Computed values

Within r2SCAN+rVV10, Ge6Sb3As in Pm is found to have a magnetic moment of 0.0 μB/atom.
Within r2SCAN meta-GGA, alpha-cristobalite germanium dioxide in P4_12_12 is found to have a shear modulus of 26 GPa and a modulus of elasticity in tension of 54 GPa. Experiment gives GeO2 (amorphous) a shear modulus of 18 GPa. Experiment gives GeO2 (amorphous, glass) a Young's modulus of 43.3 GPa.
tetragonal Zn2SnON2 in I-4m2 (temperature: 300, grain: 20) was studied in Boltzmann equation in the hybrid HSE06, where its direction-averaged lattice thermal conductivity κ_lat at room temperature from the HSE06 phonon BTE equals 52.51 W/(m K), its lattice thermal conductivity along the least conductive direction at room temperature (BTE, HSE06) equals 39.87 W/(m K), its max/min LTC anisotropy at room temperature (DFT-HSE06 + BTE) equals 1.48, its mean frequency-normalised phonon linewidth at room temperature from HSE06 Boltzmann transport equals 0.59 %, its coherence (tunnelling) conductivity normalised to total κ_L at room temperature (HSE06 + BTE) equals 0.33 % and its directionally averaged HSE06 κ_L at room temperature with 20 nm grains equals 9.1 W/(m K).
Within r2SCAN+U, Cs3NiO3 in C2/m is found to have an average volume per atom of 23 Å³/atom.
Within the Bethe-Salpeter equation (on r2SCAN's bands), Sr5Ta4O15 in P-3m1 is found to have a BSE binding energy of the lowest singlet exciton of 0.494 eV, an exciton singlet–triplet splitting of 135.6 meV and an energy spacing from the lowest singlet exciton (S_1) to the first nondark one of 121 meV.
rhombohedral GaAl2P3 in R3m was studied in r2SCAN+rVV10, where its shear modulus equals 52 GPa and its modulus of elasticity in tension equals 131 GPa.
Within Boltzmann equation in r2SCAN, tetragonal ordered Ga0.2Al0.8As in I-4 (temperature: 300) is found to have an orientationally averaged κ_lat at room temperature from r2SCAN of 46.0 W/(m K), a lattice thermal conductivity along the least conductive direction at room temperature (BTE, r2SCAN) of 44.61 W/(m K), a ratio of maximum to minimum directional lattice thermal conductivity at room temperature from the Boltzmann transport equation with the r2SCAN functional of 1.05, an average phonon broadening relative to mode frequency at room temperature from the BTE with the r2SCAN functional of 0.30 % and an off-diagonal share of the lattice thermal conductivity at room temperature from r2SCAN Boltzmann transport of 0.00 %.
Within r2SCAN meta-GGA, V2MoN3 in P-62m is found to have a ρ_calc of 7.36 g/cm3, a ΔE vs. competing phases of 22 meV per atom, a cohesive energy (E_coh) of 5.96 eV/atom and a Fermi-level density of states of 0.41 per eV per atom.
rhombohedral Sc5As3Te2 in R-3m was studied in r2SCAN meta-GGA, where its ΔE_f equals -1.6 eV/atom.
Within r2SCAN meta-GGA, hexagonal Na2Pt3Sb in P6_3/mmc is found to have an average volume per atom of 19 Å³/atom.
monoclinic ordered Ta0.5Nb0.5O2 in C2/m was studied in r2SCAN meta-GGA, where its magnetic moment equals 0.0 μB/atom.
Within DFT (PBEsol), Dy3MgThS7 in Cm is found to have a bulk modulus B_0 of 83 GPa.
Within r2SCAN meta-GGA, tetragonal Ti4NbN4 in I4/m is found to have an average volume per atom of 11 Å³/atom.
tetragonal beryllium tungstate in I4_1/amd (temperature: 300) was studied in r2SCAN+U, where its c-axis lattice thermal conductivity at room temperature from the Boltzmann transport equation with r2SCAN+U equals 20.19 W/(m K).
rhombohedral LiMgTi2NbC2O3 in R3m was studied in r2SCAN meta-GGA, where its bulk modulus B_0 equals 168 GPa.
ReB3 in P-3m1 was studied in r2SCAN meta-GGA, where its average volume per atom equals 8 Å³/atom.
Within r2SCAN meta-GGA, ScCoAlSi in Cmc21 is found to have an average volume per atom of 15 Å³/atom.
tetragonal CaSnTe2 in P4/nmm (temperature: 300, bands: hse06, carriers: holes, doping: 19) was studied in strained cells' levels (r2SCAN, without spin-orbit coupling), where its DP constant for holes equals 3.3 eV.
Within r2SCAN meta-GGA, tetragonal NaCaWReO8 in I-4 is found to have a shear modulus of 28 GPa and a modulus of elasticity in tension of 72 GPa.
orthorhombic HfSnO4 in P2_12_12 was studied in an optimally tuned hybrid with spin-orbit coupling, where its calculated bandgap energy equals 5.5 eV.
Within r2SCAN+rVV10, rhombohedral AgGe2SbTe4(01-15) surface in R3m (remark: perhaps lowered by a distortion) is found to have a γ_surf of 0.4 J m⁻².
tetragonal Sc3Hf3Os4Ir2 in P4/mmm was studied in r2SCAN meta-GGA, where its bulk modulus B_0 equals 207 GPa.
Within r2SCAN meta-GGA, orthorhombic ScOs2B in Cmcm is found to have a bulk modulus B_0 of 242 GPa.
Within r2SCAN meta-GGA, monoclinic BaReOs3Si4 in Pm is found to have a ρ_calc of 10.60 g/cm3, a ΔE vs. competing phases of 74 meV per atom, a cohesive energy (E_coh) of 6.24 eV/atom and a Fermi-level density of states of 0.39 per eV per atom.